We ran DFT-HSE06 on tellurium on the iodine site in La₂GeI₂ in R3̄m (7.14% Te-doped) and found that its net spin moment of the cell is 1 μB and its largest spin moment on one atom is 0.061 μB.
When sulfur on the bismuth site in hexagonal BiK₃ in P6₃/mmc (on 1 of 6 sublattice sites) is calculated with DFT-PBEsol (remark: doubtful), the net spin moment of the cell is 0.258 μB and the largest spin moment on one atom is 0.008 μB.
We ran r2SCAN0 on lead on the indium site in Al₅InAs₃Sb₃ in P3m1 (on 1 of 4 sublattice sites) (remark: doubtful) and found that its net spin moment of the cell is 0.000 μB and its largest spin moment on one atom is 0.000 μB.
We ran GAM on molybdenum on the magnesium site in Mg₂Si in Fm3̄m (on 1 of 16 sublattice sites) (remark: doubtful: the moment doesn't fit the electron count, so bands are partly filled on this k-mesh) and found that its net spin moment of the cell is 2.518 μB and its largest spin moment on one atom is 1.490 μB.
When Au substituting for P in Mg2PN3 in Cmc21 (16.7% Au) is calculated with EV93, the net spin moment of the cell is 1.998 μB and the largest spin moment on one atom is 0.474 μB.
We ran DFT-r2SCAN on N substituting for O (site 2 of 3) in Sr2MnGe2O7 in P-421m (1 in 28) and found that its net spin moment of the cell is 19 μB and its largest spin moment on one atom is 4.168 μB.
We ran BLYP on iodine on the tellurium site (next to 6 Li and 3 Na) in LiNaTe in P6̄2m (on 1 of 9 sublattice sites) (remark: doubtful) and found that its net spin moment of the cell is 0.002 μB and its largest spin moment on one atom is 0.000 μB.
When sodium on the silicon site (site 6 of 7) in 21R-SiC (14.3% Na-doped) is calculated with r2SCAN+SOC (remark: doubtful: the moment doesn't fit the electron count, so bands are partly filled on this k-mesh), the net spin moment of the cell is 0.876 μB, the largest spin moment on one atom is 0.270 μB and the largest orbital moment on one atom, in size is 0.000 μB.
We ran BEEF-vdW on V substituting for Zn (site 2 of 4) in Cd3HgZn4Te8 in R3m (1 in 12) (remark: doubtful: the moment doesn't fit the electron count, so bands are partly filled on this k-mesh) and found that its net spin moment of the cell is 2.876 μB and its largest spin moment on one atom is 2.492 μB.
We ran DFT-r2SCAN on nitrogen on the oxygen site (site 4 of 4) in Ti₃Sr₂BaO₉ in P4/mmm (11.1% N-doped) and found that its net spin moment of the cell is 1 μB.
When a neutral lithium monovacancy in WLiRbO₄ in I4̄ (calculated in a cell of 28 atoms) is calculated with DFT-PBEsol, the net spin moment of the cell is 1 μB and the largest spin moment on one atom is 0.096 μB.
We ran r2SCAN+D3(BJ) on W substituting for Ca in cubic CaSiO3 perovskite in Pm-3m (1 in 8) and found that its net spin moment of the cell is 4 μB and its largest spin moment on one atom is 2.965 μB.
We ran MVS on a neutral phosphorus-on-indium antisite (next to 2 P and 2 Sb) in AlIn₅P₄Sb₂ in Pmm2 (calculated in a cell of 24 atoms) and found that its net spin moment of the cell is 0.010 μB and its largest spin moment on one atom is 0.001 μB.
We ran TASK on boron on the silicon site in SiWO₅ in C2/c (on 1 of 4 sublattice sites) and found that its net spin moment of the cell is 1.003 μB and its largest spin moment on one atom is 0.118 μB.
When a neutral bismuth monovacancy in BiSBr in P2₁/m (calculated in a cell of 24 atoms) is calculated with rVV10, the net spin moment of the cell is 1 μB and the largest spin moment on one atom is 0.250 μB.
We ran DFT-r2SCAN on Bi substituting for Te in Cu2CdGeSe3Te in Cm (1 in 4) and found that its net spin moment of the cell is 0.923 μB and its largest spin moment on one atom is 0.169 μB.
We ran optB88-vdW on antimony on the lead site in HfPbO₃ in P2₁/m (12.5% Sb-doped) (remark: doubtful) and found that its net spin moment of the cell is 0.235 μB and its largest spin moment on one atom is 0.020 μB.
We ran DFT (LDA) on Al substituting for Zn in MgCd2ZnTe4 in Pm (1 in 4) (remark: doubtful) and found that its net spin moment of the cell is 0.000 μB and its largest spin moment on one atom is 0.000 μB.
We ran DFT-PBEsol on a neutral gallium monovacancy (site 2 of 2) in Ga₂CdSe₂Te₂ in P1 (calculated in a cell of 35 atoms) and found that its net spin moment of the cell is 1 μB and its largest spin moment on one atom is 0.252 μB.
We ran DFT-PBEsol on O substituting for H in Cs2LiMnH6 in P-3m1 (5.56% O) and found that its net spin moment of the cell is 7 μB and its largest spin moment on one atom is 2.463 μB.
We ran DFT-r2SCAN on a neutral scandium monovacancy in GaInScN₃ in C2/m (calculated in a cell of 24 atoms) and found that its net spin moment of the cell is 3 μB and its largest spin moment on one atom is 0.586 μB.
When a neutral germanium-on-niobium antisite in Mn₃Nb₂Ge in R3̄m (calculated in a cell of 24 atoms) is calculated with DFT-PBEsol (remark: doubtful), the net spin moment of the cell is 10.6 μB.
We ran HISS on a neutral Ga-on-As antisite (site 7 of 8) in GaAl3As4 in P3m1 (64-atom cell) (remark: doubtful) and found that its net spin moment of the cell is 0.500 μB and its largest spin moment on one atom is 0.098 μB.
We ran DFT-r2SCAN on fluorine on the oxygen site (4-fold site) in Ti₂LaKO₆ in C2/m (on 1 of 18 sublattice sites) and found that its net spin moment of the cell is 1 μB and its largest spin moment on one atom is 0.441 μB.
When a neutral boron monovacancy (site 2 of 2) in Al₃B₂P₅ in R3m (calculated in a cell of 30 atoms) is calculated with vdW-DF-C09 (remark: doubtful: the moment doesn't fit the electron count, so bands are partly filled on this k-mesh), the net spin moment of the cell is 0.840 μB and the largest spin moment on one atom is 0.174 μB.
We ran DFT-PBEsol on scandium on the tantalum site in M'-type TaYO₄ (on 1 of 4 sublattice sites) and found that its net spin moment of the cell is 2 μB and its largest spin moment on one atom is 0.517 μB.
We ran DFT-PBEsol on a neutral oxygen monovacancy (site 1 of 3) in WMnSr₂O₆ in P2₁/c (calculated in a cell of 40 atoms) (remark: not the ground state) and found that its net spin moment of the cell is 18 μB and its largest spin moment on one atom is 4.023 μB.
We ran r2SCAN+D3(BJ) on bismuth on the germanium site in GeS₂ in P4₂/nmc (on 1 of 8 sublattice sites) and found that its net spin moment of the cell is 1 μB and its largest spin moment on one atom is 0.191 μB.
When Ge substituting for P (site 1 of 2) in BaCoP2O7 in P-1 (1 in 12) is calculated with WC, the net spin moment of the cell is 19 μB and the largest spin moment on one atom is 2.657 μB.
We ran SCAN+rVV10 on phosphorus on the oxygen site (3-fold site) in Al₆Ca₄O₁₃ in I4̄3m (on 1 of 26 sublattice sites) and found that its net spin moment of the cell is 1 μB and its largest spin moment on one atom is 0.359 μB.
When copper on the magnesium site (site 2 of 2) in Zn₂CdMg₃O₆ in P4̄m2 (on 1 of 12 sublattice sites) is calculated with DFT-r2SCAN, the net spin moment of the cell is 1 μB and the largest spin moment on one atom is 0.678 μB.
When P substituting for Se in Ag2Bi2O2SSe in P4mm (1 in 4) is calculated with r2SCAN+D3(BJ), the net spin moment of the cell is 1 μB and the largest spin moment on one atom is 0.325 μB.